Calculated properties

compound, symmetry, functional, result
Sc2Ir2Ga3Ge, Cm, r2SCAN meta-GGA, ρλ product along the least favorable axis 19.4 ×10⁻¹⁶ Ω m²
stannite-type Cu2ZnSnSe4, -, r2SCAN meta-GGA, average Bader charge of Cu 0.42 e; average Bader charge of Zn 0.81 e; average Bader charge of Sn 1.22 e; average Bader charge of Se -0.72 e